{"formula": "monoclinic AcLaS4", "sg": "Cm", "xc": "v2-sregTM", "calculated E_g^dir [eV]": 2.713}
{"formula": "rhombohedral CuGa2LaPt4", "sg": "R-3m", "xc": "DFT (r2SCAN)", "D(E) averaged from about 0.2 eV below to about 0.2 eV above E_F [states/eV per atom]": 0.384}
{"formula": "trigonal RhRu(0001)", "sg": "P-3m1", "case": "17.1 Å thick film", "xc": "DFT-PBEsol", "D(E) averaged from about 0.2 eV below to about 0.2 eV above E_F [states/eV per atom]": 1.038}
{"formula": "Ag3O4 (silver(II,III) oxide)", "case": "(010)-oriented slab, thickness ~9 Å, S replacing the outermost O atoms", "xc": "DFT (LDA)", "calculated E_gap [eV]": 0.0}
{"formula": "trigonal ordered W0.5Mo0.5Ru3", "sg": "P-3m1", "case": "neutral Mo on the W site (Mo_W), simulation box of 48 atoms", "xc": "DFT (r2SCAN)", "average displacement of first-nearest-neighbor atoms away from the defect site [Å]": -0.001, "greatest distance moved by any host atom [Å]": 0.003}
{"formula": "tetragonal Cl5Cs2NbSe(100)", "sg": "I4mm", "case": "14.6 Å thick film", "xc": "HSE12", "calculated E_g^dir [eV]": 3.125}
{"formula": "La2Pd4NiSb3", "sg": "P-4m2", "case": "neutral Pd vacancy (site 2 of 3), 30-atom cell", "xc": "DFT-PBEsol", "D(E) averaged from about 0.4 eV below to about 0.4 eV above E_F [states/eV per atom]": 0.791}
{"formula": "orthorhombic Cr2Fe6Mn3Mo", "sg": "Immm", "xc": "PET-OMat-S (machine-learned potential)", "S-wave velocity of the polycrystalline material [km s⁻¹]": 2.944, "Debye temperature Θ_D from the average sound velocity [K]": 431.7}
{"formula": "cubic CrFe2V", "sg": "F-43m", "xc": "DFT (r2SCAN)", "remark": "doubtful", "D(E) averaged from about 0.2 eV below to about 0.2 eV above E_F [states/eV per atom]": 0.952, "avg. Fermi velocity v_F [10⁵ m/s]": 2.075, "spin polarisation in the vicinity of the Fermi level [%]": 69.63, "maximum local spin moment [μB]": 2.522}
{"formula": "Rh2Ga2Ge", "sg": "P-3m1", "case": "Al substituting for Ga, 1 in 12", "xc": "HISS", "D(E) averaged from about 0.4 eV below to about 0.4 eV above E_F [states/eV per atom]": 0.332}
{"formula": "monoclinic LaO4Y", "sg": "Cm", "xc": "DFT-PBEsol", "bulk modulus [GPa]": 142}
{"formula": "K2H2VOF5", "sg": "C2/c", "case": "Pb substituting for V, 1 in 4", "xc": "hybrid DFT (HSE06)", "remark": "doubtful", "calculated largest energy gap near the Fermi level [eV]": 1.621}
{"formula": "trigonal InLaZn", "sg": "P31m", "case": "Al dopant on a Zn site (Al_Zn) (next to 3 In and 6 La), 1 out of 9", "xc": "PET-OMAD-S (machine-learned potential)", "ΔE_sub [eV]": 0.1}
{"formula": "tetragonal AlRu2Sc3", "sg": "P4/mmm", "xc": "PET-MAD-S 1.6 (machine-learned potential)", "enthalpy of formation [eV/atom]": -0.6}
{"formula": "NiNbO4", "sg": "C2/m", "case": "(001) surface, 6.1 Å film", "xc": "hybrid DFT (HSE06)", "calculated E_gap [eV]": 1.2}
{"formula": "tetragonal CHf3N2Nb", "sg": "I4mm", "xc": "DFT-PBEsol", "D(E) averaged from about 0.4 eV below to about 0.4 eV above E_F [states/eV per atom]": 0.412}
{"formula": "monoclinic Ge2IrPt", "sg": "P21/m", "xc": "HISS", "calculated E_gap [eV]": 0.0}
{"formula": "LaRhNiSnSb", "sg": "Cmme", "case": "Ge substituting for Sb, 1 in 6", "xc": "DFT (r2SCAN)", "ΔE_sub [eV]": 0.2}
{"formula": "orthorhombic PtV2(001)", "sg": "Fmmm", "case": "5.9 Å thick film", "xc": "DFT-PBEsol", "workfunction [eV]": 5.0}
{"formula": "AuBi", "case": "(110)-oriented slab, thickness ~10 Å, Ag replacing the outermost Au atoms", "xc": "DFT (r2SCAN)", "D(E) averaged from about 0.2 eV below to about 0.2 eV above E_F [states/eV per atom]": 0.569}
{"formula": "orthorhombic B3NbSc", "sg": "Cmcm", "case": "neutral Nb monovacancy (V_Nb), supercell size: 50 atoms, reference: pure elements", "xc": "r²SCAN+SOC", "remark": "doubtful: it includes the strain energy of another functional's geometry", "E_f [eV]": 5.3}
{"formula": "double perovskite Ca2CoO6Te(010)", "case": "11.2 Å thick film", "xc": "hybrid DFT (HSE06)", "maximum local spin moment [μB]": 2.999}
{"formula": "YSc4N5", "sg": "I4/m", "case": "(100) surface, 10.8 Å film", "xc": "hybrid DFT (HSE06)", "calculated E_g^dir [eV]": 1.679}
{"formula": "monoclinic PSnTe2Y4", "sg": "P2/m", "case": "neutral Y on the Sn site (Y_Sn), supercell size: 32 atoms, reference: pure elements", "xc": "DFT (r2SCAN)", "E_f [eV]": 4.7}
{"formula": "AuSn5P4", "sg": "I4/mmm", "case": "(100) surface, 7.8 Å film", "xc": "DFT (LDA)", "remark": "doubtful: it includes the strain energy of another functional's geometry", "surface energy σ [J/m^2]": 0.7}
{"formula": "rutile SnO2", "sg": "P42/mnm", "case": "Na substituting for Sn, 12.5% Na", "xc": "DFT (r2SCAN)", "unit-cell edge length a [Å]": 4.795, "lattice parameter c [Å]": 3.249, "mean dopant-site bond length (CN = 6) [Å]": 2.238, "lattice volume change on a per-atom basis [%]": 3.011}
{"formula": "tetragonal KSe2Tl(101)", "sg": "I4/mcm", "case": "13.2 Å thick film", "xc": "hybrid DFT (HSE06)", "mean NN distance [Å]": 2.808, "extent of the slab's atomic coordinates along the surface normal [Å]": 11.97, "closest atom–atom distance [Å]": 2.474}
{"formula": "HfTiNi2", "sg": "P21/m", "case": "(010) surface, 7.9 Å film", "xc": "hybrid DFT (HSE06)", "D(E) averaged from about 0.2 eV below to about 0.2 eV above E_F [states/eV per atom]": 0.557}
{"formula": "Au2Ag7PdSn2", "sg": "Cm", "xc": "DFT-PBEsol", "mass density [g/cc]": 11.84, "mean NN distance [Å]": 2.842, "unit-cell edge length a [Å]": 6.136, "b-axis length [Å]": 9.255, "lattice parameter c [Å]": 7.536, "β angle of the conventional unit cell [deg]": 101.9}
{"formula": "rocksaline MgMoN2(11-20)", "case": "5.8 Å thick film", "xc": "r²SCAN+D3(BJ)", "workfunction [eV]": 3.3}
{"formula": "Mg2TeCl2", "sg": "R-3m", "case": "Bi substituting for Te, 1 in 7", "xc": "rVV10", "ΔE_sub [eV]": 2.0}
{"formula": "Na2ScAgF6", "sg": "R3", "case": "neutral Ag-on-Na antisite (site 1 of 2), 30-atom cell", "xc": "DFT (r2SCAN)", "average displacement of first-nearest-neighbor atoms away from the defect site [Å]": 0.126, "greatest distance moved by any host atom [Å]": 0.186}